With r2SCAN, we obtain for CrHfCa2O6 [Pm] a highest spin magnetic moment among all atomic sites of 1.980 μ_B. Calculations on K5Fe2MnO6 [I-42d] with r2SCAN yield a highest spin magnetic moment among all atomic sites of 4.150 μ_B. Calculations on WFe3Li4O8 [R-3m] with PBE+U yield a highest spin magnetic moment among all atomic sites of 3.720 μ_B. With PBEsol, we obtain for Ni2CaO4 [I41/a] ((001) plane strained biaxially by +3.6%) a highest spin magnetic moment among all atomic sites of 0.649 μ_B, an E(ε) − E(0) of 15.20 meV per atom and an average of the two in-plane principal stresses (tension taken as positive) of 6.144 GPa. Calculations on V2PdLi6F18 [C2] with r2SCAN yield a highest spin magnetic moment among all atomic sites of 0.960 μ_B. Calculations on BiSnMn6 [P-6m2] ((11-20) plane strained biaxially by -3%) with PBEsol yield a highest spin magnetic moment among all atomic sites of 1.779 μ_B. Measurements on unstrained NiF2 (rutile, P42/mnm) find an ordered moment of 2 μB (for Ni). With LDA, we obtain for NiF2 [P42/mnm] (cell parameters taken from MnF2) a highest spin magnetic moment among all atomic sites of 1.561 μ_B. Calculations on In2EuSi2 [P4mm] (+2.4% [001] uniaxial strain) with WC yield a highest spin magnetic moment among all atomic sites of 6.762 μ_B. Calculations on IrSrBa2O6 [Fm-3m] (-1% [001] uniaxial strain) with PBEsol (remark: not the ground state) yield a highest spin magnetic moment among all atomic sites of 0.000 μ_B, an E(ε) − E(0) of 1.286 meV per atom and a stress along the uniaxial loading direction (positive for tension) of -2.225 GPa. With r2SCAN, we obtain for CoAg2Na3O4 [Pmn21] a highest spin magnetic moment among all atomic sites of 2.900 μ_B. In experiments on TbO2 (Fm-3m), the ordered moment is 6.25 μB (for Tb). Calculations on fluorite TbO2 [Fm-3m] with LAK yield a highest spin magnetic moment among all atomic sites of 6.209 μ_B. With r2SCAN, we obtain for Hf2Ni2BaO8 [R-3] a highest spin magnetic moment among all atomic sites of 1.030 μ_B.